| Formula | Case | Method | Remark | (+2/0) charge transition level above the a-Al$_2$O$_3$ VBM [eV] |
|---|---|---|---|---|
| near-interfacial V_O defect containing 2 added H atoms, a-Al$_2$O$_3$ on a-SiO$_2$ | z = 2.6 Å into amorphous Al$_2$O$_3$, with z = 0 at interface 1 | HISS | one site in one model; the passivant doesn't stay bonded at the defect; includes a wider rearrangement of the stack; the same calculation in HSE06 missed its lab check | 3.81 |